Calculated properties

## MgTiN₂ in P3m1, No. 156
DFT-PBEsol results
wavenumber of the lowest-lying optical phonon at the Brillouin zone centre (negative if imaginary): 128.7 cm⁻¹

## Al₃P₂As in P3m1, No. 156
DFT-PBEsol results
wavenumber of the lowest-lying optical phonon at the Brillouin zone centre (negative if imaginary): 74.32 cm⁻¹
one-third of the trace of the high-frequency dielectric tensor: 8.702
isotropically averaged refractive index n(λ → ∞): 2.950
linear birefringence (e-ray index minus o-ray index): -0.001

## Ta₅Rh in Cmmm, No. 65
DFT-PBEsol results
wavenumber of the lowest-lying optical phonon at the Brillouin zone centre (negative if imaginary): 99.35 cm⁻¹

## Ca₂TaN₃ in C2/m, No. 12
DFT-PBEsol results
wavenumber of the lowest-lying optical phonon at the Brillouin zone centre (negative if imaginary): -50.50 cm⁻¹

## CaCdGa₃ in I4̄m2, No. 119
PET-MAD-S 1.6 (machine-learned potential) results
wavenumber of the lowest-lying optical phonon at the Brillouin zone centre (negative if imaginary): 55.20 cm⁻¹

## TaAg₆Al₅ in Cmmm, No. 65
MACE-MPA-0 (machine-learned potential) results
wavenumber of the lowest-lying optical phonon at the Brillouin zone centre (negative if imaginary): -30.24 cm⁻¹

## Ca₂Ni₃As in R3̄m, No. 166
PET-OMat-S (machine-learned potential) results
wavenumber of the lowest-lying optical phonon at the Brillouin zone centre (negative if imaginary): 105.6 cm⁻¹

## TlNbF8 in Amm2, on the lattice of ScNbF8
DFT-PBEsol results
wavenumber of the lowest-lying optical phonon at the Brillouin zone centre (negative if imaginary): 44.54 cm⁻¹
one-third of the trace of the high-frequency dielectric tensor: 3.248
isotropically averaged refractive index n(λ → ∞): 1.802

## C₁₀H₆N₄O₄ in Fmmm, No. 69, under 1.5 GPa
PET-MAD-S 1.6+D3(BJ) (machine-learned potential) results
wavenumber of the lowest-lying optical phonon at the Brillouin zone centre (negative if imaginary): 96.48 cm⁻¹

## EuMgAl₃ in I4̄m2, No. 119
DFT-HSE06 results
wavenumber of the lowest-lying optical phonon at the Brillouin zone centre (negative if imaginary): 102.4 cm⁻¹

## C₁₆H₁₅ in P1̄, No. 2
SevenNet-l3i5+D3(BJ) (machine-learned potential) results
wavenumber of the lowest-lying optical phonon at the Brillouin zone centre (negative if imaginary): 12.28 cm⁻¹

## scheelite-type CaMoO4 in I41/a, +1% biaxial strain in the (001) plane
DFT-PBEsol results
wavenumber of the lowest-lying optical phonon at the Brillouin zone centre (negative if imaginary): 107.7 cm⁻¹
one-third of the trace of the high-frequency dielectric tensor: 4.048
isotropically averaged refractive index n(λ → ∞): 2.012
linear birefringence (e-ray index minus o-ray index): 0.010
experiment: unstrained CaMoO4 (powellite, I41/a): refractive index 2, size of the birefringence 0.011 (at 589 nm)

## wurtzite AlP
DFT (LDA) results
wavenumber of the lowest-lying optical phonon at the Brillouin zone centre (negative if imaginary): 99.49 cm⁻¹
one-third of the trace of the high-frequency dielectric tensor: 8.416
isotropically averaged refractive index n(λ → ∞): 2.901
linear birefringence (e-ray index minus o-ray index): 0.064
experiment: AlP (zinc-blende, F-43m): electronic permittivity 7.5; AlP (zincblende, F-43m): refractive index 3.027 (300 K)

## CaNiSi₂ in P6₃/mmc, No. 194
PET-OMat-S (machine-learned potential) results
wavenumber of the lowest-lying optical phonon at the Brillouin zone centre (negative if imaginary): 73.37 cm⁻¹

## MoRu5Si4 in P4/mmm
DFT-HSE06 results
wavenumber of the lowest-lying optical phonon at the Brillouin zone centre (negative if imaginary): 35.38 cm⁻¹

## 2H-CdI₂ in P3̄m1, No. 164
rev-vdW-DF2 results
wavenumber of the lowest-lying optical phonon at the Brillouin zone centre (negative if imaginary): 55.91 cm⁻¹